According to LAK on r2SCAN geometries, an In atom (bonded to 6 O at 2.10 to 2.32 Å) in amorphous In-Zn oxide (In:Zn = 1:1) (defect-free, quenched sample 5) (remark: such values missed their lab check, which had only other elements; a learned potential made the glass) has a quadrupole coupling constant C_Q of ¹¹⁵In of 166 MHz.